Compound  Space group  Case  Theory  Remark  Result
La8P3NTe4  R-3m, no. 166  La(i)^0 center, 32-atom supercell  TM  -  density of states within about 0.4 eV of the Fermi level 0.420 states/eV per atom
Pt4Mo  I4/m, no. 87  -  PET-MAD-S 1.6 (machine-learned potential)  -  volume 15 Å³/atom
rock salt scandium monoselenide  -  I(Se) center, 1 out of 16  PBEsol+SOC  -  density of states within about 0.4 eV of the Fermi level 0.659 states/eV per atom
Sn2Ir2Ba (010) surface  Fddd, no. 70  5.8 Å thick  r²SCAN+D3(BJ)  -  work function 3.7 eV
Ta3W3Mo  R3m  -  PBEsol  -  lowest optical phonon at the zone centre (negative if imaginary) 124.2 cm⁻¹
Y2ScAu  Imm2  (010) surface, 12.7 Å film  r2SCAN  -  calculated band gap 0.0 eV
BaNiO2  Cmcm  -  HSE12s  -  calculated widest gap near the Fermi level 3.542 eV; calculated gap between filled and empty levels 3.542 eV
GaSrBa2  P4/mmm, no. 123  -  PET-OMAD-S (machine-learned potential)  -  elastic constant C44 11.48 GPa; Poisson's ratio (Hill average) 0.203; longitudinal speed of sound in a polycrystal 2.611 km/s; transverse speed of sound in a polycrystal 1.594 km/s; elastic Debye temperature 149.4 K
TiHf2Se4Te2  -  v(Te)^0 center (next to 1 Hf and 2 Ti) in a sheet, 27-atom cell, chemical potentials of the pure elements  HSE06  doubtful: it includes the strain energy of another functional's geometry  defect formation energy 1.8 eV
GaAuS2  R-3m, no. 166  Br(S) center, 7.14% Br doping  LDA  -  calculated widest gap near the Fermi level 0.631 eV; calculated gap between filled and empty levels 0.000 eV
antiferroelectric potassium cyanide (001) surface  -  5.3 Å thick  r²SCAN+rVV10  -  calculated band gap 6.0 eV
InGa3Se4  P2/m  sheet, 2 layers  HSE06+D3  -  electron affinity 3.8 eV
SnGa2Co2  P-3m1, no. 164  v(Co)^0 center, 30-atom cell, chemical potentials of the pure elements  MACE-MPA-0 (machine-learned potential)  -  defect formation energy 0.2 eV
CdPb2I6  P-31m, no. 162  -  r²SCAN+D3(BJ)  -  volume 41 Å³/atom
Pt3Rb2S4  Fmmm, no. 69  S(i)^0 center, 36-atom cell, chemical potentials of the pure elements  r2SCAN  -  defect formation energy 0.5 eV
PtCu5  P2/m  (001) surface, 6.2 Å film  r2SCAN  -  density of states within about 0.2 eV of the Fermi level 0.381 states/eV per atom
Pd2AgY3Si2Ge  Amm2, no. 38  -  LDA  doubtful: it includes the strain energy of another functional's geometry  energy of formation -0.9 eV/atom
scheelite-type barium tungstate  -  Mn(W) center, 1 out of 4  r2SCAN  -  substitution energy 4.3 eV
CaCs2Cl2I2  I4/mmm, no. 139  -  GAM  -  hole mass (harmonic mean over directions) 1.270 m_e
MgCdHgZnS4  I-4  -  SOGGA  -  hole mass (harmonic mean over directions) 0.425 m_e; shear modulus (Hill average) 19.87 GPa; Young's modulus (Hill average) 54.14 GPa; highest zone-centre vibration of the computed cell 355.0 cm⁻¹; Poisson's ratio (Hill average) 0.362; longitudinal speed of sound in a polycrystal 4.346 km/s
Ba4PI5 (010) surface  C2/m, no. 12  9.7 Å thick  HSE12s  -  calculated band gap 2.3 eV
Y4Ag2InGa  R-3m  (11-20) surface, 7.7 Å film  PBEsol  -  density of states within about 0.2 eV of the Fermi level 0.807 states/eV per atom
SnAuPdSb (11-20) surface  P3m1, no. 156  6.3 Å thick  HSE06  -  density of states within about 0.2 eV of the Fermi level 0.492 states/eV per atom
CdLiCsTe2  I-4m2, no. 119  -  MS2  -  calculated band gap 1.9 eV